Calculations on V4Te7Se (space group P3m1) with HSE06+D3(BJ) (remark: doubtful: the cell and its end members may not have kept one structure) yield an energy of mixing from VTe2 and VSe2 in the P-3m1 structure of -13.85 meV/atom.